DFT results

Within r2SCAN meta-GGA, marcasite-type ruthenium dinitride is found to have an average on-site force constant of Ru of 318 N/m and an average on-site force constant of N of 330 N/m.
ScWO<sub>4</sub> (space group Cmmm) was studied in r2SCAN+U, where its average on-site force constant of Sc equals 229 N/m, its average on-site force constant of W equals 502 N/m and its average on-site force constant of O equals 224 N/m.
Within r2SCAN meta-GGA, CuZn2AlSe4 (space group I-42m) is found to have an average on-site force constant of Cu of 61 N/m, an average on-site force constant of Zn of 98 N/m, an average on-site force constant of Al of 170 N/m and an average on-site force constant of Se of 146 N/m.
NiInGaF<sub>6</sub> (space group P312) was studied in r2SCAN+U, where its average on-site force constant of Ni equals 237 N/m, its average on-site force constant of In equals 23 N/m, its average on-site force constant of Ga equals 360 N/m and its average on-site force constant of F equals 122 N/m.
barium zinc diphosphate (BaZnP<sub>2</sub>O<sub>7</sub>) (space group P-1) was studied in r2SCAN meta-GGA, where its average on-site force constant of Ba equals 92 N/m, its average on-site force constant of Zn equals 160 N/m, its average on-site force constant of P equals 1018 N/m and its average on-site force constant of O equals 351 N/m.
Ag<sub>2</sub>NiCr<sub>2</sub>Se<sub>6</sub> (space group C2/m) was studied in r2SCAN meta-GGA, where its average on-site force constant of Ag equals 33 N/m, its average on-site force constant of Ni equals 188 N/m, its average on-site force constant of Cr equals 151 N/m and its average on-site force constant of Se equals 106 N/m.
Within r2SCAN meta-GGA, CaBi<sub>2</sub>TiO<sub>6</sub> (space group R3) is found to have an average on-site force constant of Ca of 168 N/m, an average on-site force constant of Bi of 180 N/m, an average on-site force constant of Ti of 331 N/m and an average on-site force constant of O of 151 N/m.
Within r2SCAN meta-GGA, K<sub>2</sub>La(NO<sub>3</sub>)<sub>5</sub>·2H<sub>2</sub>O (space group Fdd2) is found to have an average on-site force constant of K of 34 N/m, an average on-site force constant of La of 194 N/m, an average on-site force constant of N of 951 N/m, an average on-site force constant of H of 277 N/m and an average on-site force constant of O of 405 N/m.
Within r2SCAN+rVV10, Rb<sub>2</sub>TeSe<sub>2</sub> (space group Cmc2<sub>1</sub>) is found to have an average on-site force constant of Rb of 30 N/m, an average on-site force constant of Te of 104 N/m and an average on-site force constant of Se of 68 N/m.
AgBiCu<sub>2</sub>F<sub>8</sub> (space group I422) was studied in r2SCAN meta-GGA, where its average on-site force constant of Ag equals 66 N/m, its average on-site force constant of Bi equals 193 N/m, its average on-site force constant of Cu equals 248 N/m and its average on-site force constant of F equals 99 N/m.
Within r2SCAN meta-GGA, SrNb<sub>2</sub>O<sub>4</sub> (space group Pbcm) is found to have an average on-site force constant of Sr of 134 N/m, an average on-site force constant of Nb of 517 N/m and an average on-site force constant of O of 209 N/m.
hcp Re (space group P63/mmc) was studied in r2SCAN meta-GGA, where its average on-site force constant of Re equals 219 N/m.
Within r2SCAN+rVV10, scandium(III) iodate (Sc(IO<sub>3</sub>)<sub>3</sub>) (space group R-3) is found to have an average on-site force constant of Sc of 231 N/m, an average on-site force constant of I of 600 N/m and an average on-site force constant of O of 224 N/m.
Na<sub>2</sub>Si<sub>2</sub>S<sub>5</sub> (space group Cmcm) was studied in r2SCAN meta-GGA, where its average on-site force constant of Na equals 20 N/m, its average on-site force constant of Si equals 324 N/m and its average on-site force constant of S equals 161 N/m.
Within r2SCAN+rVV10, CsGdCdSe<sub>3</sub> (space group Cmcm) is found to have an average on-site force constant of Cs of 26 N/m, an average on-site force constant of Gd of 106 N/m, an average on-site force constant of Cd of 104 N/m and an average on-site force constant of Se of 92 N/m.
Lu2ZrO5 (space group Cmcm) was studied in r2SCAN meta-GGA, where its average on-site force constant of Lu equals 283 N/m, its average on-site force constant of Zr equals 362 N/m and its average on-site force constant of O equals 197 N/m.